Calculated properties

| compound | space group | system | functional | remark | result |
|---|---|---|---|---|---|
| trigonal titanium palladium boride (TiPdB) | #164 | - | r2SCAN meta-GGA | - | energy of formation -0.8 eV per atom |
| TaRh2B4 | Immm | +1.5% uniaxial strain along [001] | DFT (PBEsol) | - | volume 9 Å³ per atom |
| rhombohedral LiTi2IO6 | #146 | - | WC | doubtful: it includes the strain energy of another functional's geometry | energy of formation -2.1 eV per atom |
| orthorhombic barium calcium telluride (BaCa3Te4) | #65 | - | DFT (PBEsol) | - | hole mass (harmonic mean over directions) 0.326 m_e; shear modulus (Hill average) 22.45 GPa; Young's modulus (Hill average) 56.29 GPa; Poisson's ratio (Hill average) 0.254; longitudinal speed of sound in a polycrystal 3.799 km/s |
| tetragonal Ca-Y-Au compound CaY2Au3 | #123 | - | rSCAN | - | density of states within about 0.2 eV of the Fermi level 0.644 states/eV per atom |
| trigonal TlCdSbCl6 | #149 | - | DD-PBE0 | - | calculated band gap 4.7 eV |
| orthorhombic magnesium mercury sulfide (MgHgS2) | #31 | keeping the MgHgSe2 lattice | DFT (PBEsol) | - | lowest optical phonon at the zone centre (negative if imaginary) 13.46 cm⁻¹ |
| AsN | C2/m | - | HSE06+D3(BJ) | - | calculated band gap 2.3 eV |
| In2AlP3 | P3m1 | - | PET-OMAD-S (machine-learned potential) | - | mean lattice thermal conductivity at 300 K 28.50 W/(m K); lattice thermal conductivity across the c axis at 300 K 32.04 W/(m K); lattice thermal conductivity along the c axis at 300 K 21.43 W/(m K); mean lattice thermal conductivity at 300 K with a single isotope of each element 28.59 W/(m K) |
| Sc2AsSe | P4/mmm | - | r2SCAN meta-GGA | - | volume 20 Å³ per atom |
| trigonal rubidium sodium platinum carbide (RbNaPtC2) | #156 | - | DFT (PBEsol) | doubtful | mean electronic relative permittivity 10.53; long-wavelength refractive index (mean over directions) 3.245 |
| tetragonal W-Mo-Sn compound WMoSn | #139 | - | r2SCAN meta-GGA | - | volume 19 Å³ per atom |
| Li2AuH5 | I4mm | - | HSE06 hybrid DFT | - | calculated smallest direct gap 3.083 eV |
| trigonal Eu-La-Zn-In compound EuLaZn3In | #156 | - | MACE-MPA-0 (machine-learned potential) | - | elastic constant C44 27.43 GPa; Poisson's ratio (Hill average) 0.230; longitudinal speed of sound in a polycrystal 3.324 km/s; transverse speed of sound in a polycrystal 1.968 km/s; elastic Debye temperature 223.5 K |
| ZrNbVW | F-43m | on the lattice of TiNbVW | HSE06 hybrid DFT | - | density of states within about 0.2 eV of the Fermi level 1.025 states/eV per atom; mean Fermi velocity 5.411 10⁵ m/s |
| Ti2WNi | Fm-3m | +1.5% uniaxial strain along [001] | DFT (PBEsol) | - | density of states within about 0.2 eV of the Fermi level 0.497 states/eV per atom; mean Fermi velocity 3.070 10⁵ m/s; energy relative to the unstrained cell 2.154 meV/atom; uniaxial stress, positive in tension 3.168 GPa |